According to DFT-HSE06, the (11-20) surface of Ga3Al2P2Sb3 [R3m] (8.3 Å film) (remark: doubtful: it includes the strain energy of another functional's geometry) has a surface energy of 0.53 J/m2.
According to vdW-DF-cx, a (001) film of LaBiO4 (about 10 Å thick, orientation given in the ordered crystal's axes, with selenium in place of the outermost oxygen) has an electron affinity of 5.59 eV.
At the r2SCAN+rVV10 level, Pt substituting for Rh (Pt_Rh) in a sheet of RhAlCl6 (site fraction 1/4) shows an electron affinity of 5.26 eV.
According to TM, ThNiPb [F-43m] (remark: doubtful: the gap is so narrow that the bands may be inverted) has a mean electron effective mass of 0.25 m_e.
At the DFT-r2SCAN level, Mn2Al3Si2 [Cm, No. 8] shows a net magnetic moment of 0.03 μB/atom.
At the mBEEF level, a sheet of AlSCl (remark: doubtful) shows an ionization energy of 8.51 eV.
According to DFT-r2SCAN, the (001) facet of Cs2HgBr [Cmcm, No. 63] (10.3 Å thick) has a work function of 1.70 eV.
At the r2SCAN+SOC level, the (001) facet of PtCu4 [I4/m, No. 87] (7.4 Å thick) (remark: doubtful: the k-mesh, or the interpolation on it, may be too coarse) shows a work function of 4.80 eV.
According to HSEsol, the (100) facet of Cs2CuAuCl2Br4 [I4/mmm, No. 139] (7.5 Å thick) has an electron affinity of 4.79 eV.
At the DFT-r2SCAN level, Ga2Al2S2TeSe3 [P1] shows a mean electron effective mass of 0.29 m_e.
At the DFT-r2SCAN level, KV2Br5Cl [Cm, No. 8] shows a formation energy of -1.58 eV/atom.
At the DFT-r2SCAN level, Sr substituting for K (Sr_K) in KTiF2Cl2 [P4/mmm, No. 123] (site fraction 1/4) shows a lattice constant a of 3.931 Å, a lattice constant c of 8.239 Å, a mean distance from the doped site to its 8 nearest neighbours of 3.082 Å and a change in volume per atom of 0.788 %.
According to SevenNet-l3i5 (machine-learned potential), Ir6Pt4NiPd [P-1, No. 2] has a shear modulus (Hill average) of 87.15 GPa, a Young's modulus (Hill average) of 238.3 GPa, a highest zone-centre vibration of the computed cell of 206.5 cm⁻¹, an energy of mixing from Ir3Pt2Ni and Ir3Pt2Pd in the C2/m structure of -5.950 meV/atom, a Poisson's ratio (Hill average) of 0.367 and a longitudinal speed of sound in a polycrystal of 4.594 km/s.
According to r2SCAN+rVV10, the (110) facet of TiVAl2 [P4/mmm, No. 123] (3.8 Å thick) has a density of states within about 0.2 eV of the Fermi level of 0.471 states/eV per atom, a spin polarisation near the Fermi level of -10.21 % and a largest spin moment on one atom of 0.829 μB.
According to DFT (LDA), La substituting for vanadium (La_V) (12-fold site) in V5Se4 [I4/m, No. 87] (site fraction 1/15) (remark: doubtful: it includes the strain energy of another functional's geometry) has a substitution energy of 3.35 eV.
According to DFT-PBEsol, FrTl2Cl3 [I4/mmm] has a mean electron effective mass of 0.52 m_e.